DFT results

optB88-vdW//r²SCAN+rVV10 predicts that the reaction Hthd → thd* + H* (by O-H scission, opening one of the surface's Si-O bonds; Hthd = 2,2,6,6-tetramethyl-3,5-heptanedione (enol)) on OH-terminated amorphous SiO2 (4.1 OH nm⁻²) (supercell area of 1.45 nm²) (remark: not checked against measurements; one patch of a glass that a learned potential made; the slab has a lower form) has an energy of the adsorbed products relative to the separated reactants, with surface annealing of -0.78 eV.

RPBE//rev-vdW-DF2 predicts that the reaction H2O* → OH* + H* on Ru(0001) precovered with 1.3 PhEt per nm² (1.59 nm² cell, PhEt: ethylbenzene) (remark: not checked against measurements) has a reaction energy with each species adsorbed separately of -0.31 eV.

optB88-vdW//rev-vdW-DF2 predicts that the reaction Al(Me-amd)(CH3)2* → Al(CH3)2* + Me-amd* on Rh(111) (Me-amd: N,N'-dimethylacetamidinate) (remark: this method puts whole depositions too far uphill) has a reaction energy with each species adsorbed separately of 0.12 eV.

r²SCAN+rVV10 predicts that the reaction O-H* + Hf(MeCp)2Me2 → O-Hf(MeCp)Me2* + MeCpH (Hf(MeCp)2Me2 = dimethylbis(methylcyclopentadienyl)hafnium) on OH-terminated amorphous HfO2 (6.7 OH nm⁻²) (supercell area of 1.19 nm²) (remark: not checked against measurements; one patch of a glass that a learned potential made) has a reaction energy to the adsorbed products, relative to the separated reactants of -1.14 eV, a ΔE_rxn (separated reactants → separated products) of -0.40 eV and a desorption energy of the gaseous by-product of 0.74 eV.

rev-vdW-DF2 predicts that the reaction CH3CH2C(O)CHCHCCH* + O* → CH3CHC(O)CHCHCCH* + OH* on Mo(110) (remark: not checked against measurements) has a reaction energy with each species adsorbed separately of 0.75 eV.

optB88-vdW//rev-vdW-DF2 predicts that H loss from adsorbed CH3C(CH)CH3 to give CH3C(C)CH3* and H* on β-Mo2N(001) with Mo/N termination (remark: not checked against measurements) has a reaction energy with each species adsorbed separately of -0.41 eV.

r²SCAN+rVV10//rev-vdW-DF2 predicts that the reaction SiHF2* → SiF2* + H* on W(110) (remark: not checked against measurements) has a reaction energy with each species adsorbed separately of -0.16 eV.

rev-vdW-DF2//r²SCAN+rVV10 predicts that the reaction In (adatom) + Al (top layer) → In (top layer) + Al (adatom) (an adatom's exchange into the top layer) on adsorbate-free AlN(10-10) (surface supercell of 1.23 nm²) (remark: not checked against measurements) has an E_rxn of 2.17 eV.

RPBE//rev-vdW-DF2 predicts that CCNH2* → CNH2* + C* on Co(0001) (remark: not checked against measurements) has a reaction energy with each species adsorbed separately of 0.30 eV.

rev-vdW-DF2//r²SCAN+rVV10 gives the reaction O-H* + HfCl4 → O-HfCl3* + HCl at a full inhibitor layer of trimethoxy(propyl)silane (bound by Si(nPr)(OMe)3 + H* → SiC5H13O2* + CH4O; 2.0 per nm²), less one molecule per cell, on OH-terminated amorphous TiO2 (4.1 OH nm⁻²) (supercell area of 1.46 nm²) (remark: not checked against measurements; one patch of a glass that a learned potential made) a reaction energy to the adsorbed products, relative to the separated reactants of -0.95 eV and a ΔE_rxn (separated reactants → separated products) of -0.50 eV.

RPBE//r²SCAN+rVV10 predicts that the etch step (*Si)2GeF2 + F2(g) → (*Si)GeF3 + *SiF (F2 breaking the Ge-Si back bond; once the site has reacted with 1 F2; Ge in place of the reacting Si atom) on silicon (100)-(2×1) with a single fluorine on each dimer atom (cell area 1.18 nm²) (remark: not checked against measurements) has a product energy relative to the isolated reactants, at the most favourable site found of -5.81 eV.

optB88-vdW//r²SCAN+rVV10 predicts that the reaction [C4H9S]* + Hf(NMe2)4 → NMe2* + [C4H9S]Hf(NMe2)3 (Hf(NMe2)4 = tetrakis(dimethylamido)hafnium) at a full inhibitor layer of butanethiol (bound by BuSH + OH* → C4H9S* + H2O; 4.1 per nm²), less one molecule per cell, on amorphous MoO3 with 4.1 OH/nm² (model of the native oxide on Mo) (supercell area of 1.46 nm²) (remark: not checked against measurements; one patch of a glass that a learned potential made) has a ΔE_rxn (separated reactants → separated products) of 0.89 eV.

r²SCAN+rVV10//rev-vdW-DF2 predicts that the CCHCHCCHCO* fragmentation step giving CHCCHCHC* + CO* on an Ir(111) slab (remark: not checked against measurements) has a reaction energy with each species adsorbed separately of -0.96 eV.